Computed values

| Compound | System | Theory | Remark | Result |
|---|---|---|---|---|
| clean Ru(0001) | reaction MoCl3* → MoCl2* + Cl* (further dissociation; following MoCl5 → MoCl4* + Cl* and then MoCl4* → MoCl3* + Cl*; the grafted Mo is bonded to four Ru of the surface), periodic surface cell, 1.01 nm² | RPBE//r2SCAN+rVV10 | not checked against measurements; other bonds change too; the initial surface has a lower form | energy of reaction -1.34 eV |
| the reaction Al(N(CH3)2)(CH3)2* → Al(CH3)2* + N(CH3)2* on Mo(321) | - | RPBE//rev-vdW-DF2 | this method puts whole depositions too far uphill | reaction energy with each species adsorbed separately -0.85 eV |
| SiO2 in the amorphous state | reaction Si-O + HCl → Si-Cl + H-O of one molecule with one Si-O bond, single typical site: bond length 1.62 Å, Si under attack with 4 O neighbors, departing O with 2 Si neighbors and a bond angle of 140° | rev-vdW-DF2 on r2SCAN+rVV10 geometries | the same calculation in r2SCAN+rVV10 missed its lab check on reaction energies; a learned potential made the glass; the attacked bond doesn't fully break | ΔEr with respect to the isolated gas molecule and the empty glass host (exothermic if < 0) 1.13 eV |
| the reaction cyclo[C(C)CHCHCHCH]* + O* → cyclo[C(C)CCHCHCH]* + OH* on Ir(111) | - | optB88-vdW//rev-vdW-DF2 | not checked against measurements | reaction energy with each species adsorbed separately 0.53 eV |